{"compound": "Ta₂Ca₄O₉", "space_group": "P3̄c1, No. 165", "method": "G0W0 from r2SCAN", "calculated excess of the least direct gap over the band gap by G0W0, before the exciton [eV]": 0.00}
{"compound": "GaLi₃Cs₂O₄", "space_group": "Ibam, No. 72", "method": "G0W0 from r2SCAN", "calculated excess of the least direct gap over the band gap by G0W0, before the exciton [eV]": 0.00}
{"compound": "TaAlSrO₅", "space_group": "C2/c, No. 15", "method": "G0W0 from r2SCAN", "calculated excess of the least direct gap over the band gap by G0W0, before the exciton [eV]": 0.14}
{"compound": "NaSi", "space_group": "C2/c, No. 15", "method": "G0W0 from r2SCAN", "calculated excess of the least direct gap over the band gap by G0W0, before the exciton [eV]": 0.08}
{"compound": "Sr3GeO5", "space_group": "I4cm", "method": "G0W0 from r2SCAN", "calculated excess of the least direct gap over the band gap by G0W0, before the exciton [eV]": 0.02}
{"compound": "GaCs₂F₅", "space_group": "P4/mmm, No. 123", "method": "G0W0 from r2SCAN", "calculated excess of the least direct gap over the band gap by G0W0, before the exciton [eV]": 0.19}
{"compound": "InSc₃S₆", "space_group": "R3, No. 146", "method": "G0W0 from r2SCAN", "calculated excess of the least direct gap over the band gap by G0W0, before the exciton [eV]": 0.38}
{"compound": "wolframite-type NbScO₄", "space_group": "P2/c, No. 13", "method": "G0W0 from r2SCAN", "calculated excess of the least direct gap over the band gap by G0W0, before the exciton [eV]": 0.04}
{"compound": "MgBa₂Cl₆", "space_group": "P2₁/c, No. 14", "method": "G0W0 from r2SCAN", "calculated excess of the least direct gap over the band gap by G0W0, before the exciton [eV]": 0.00}
{"compound": "BaSeO4", "space_group": "Pnma", "method": "G0W0 from r2SCAN", "calculated excess of the least direct gap over the band gap by G0W0, before the exciton [eV]": 0.03}
{"compound": "MoZn₃N₄", "space_group": "Pmn2₁, No. 31", "method": "G0W0 from r2SCAN", "calculated excess of the least direct gap over the band gap by G0W0, before the exciton [eV]": 0.24}
{"compound": "c-In₂O₃", "method": "G0W0 from r2SCAN", "calculated excess of the least direct gap over the band gap by G0W0, before the exciton [eV]": 0.00}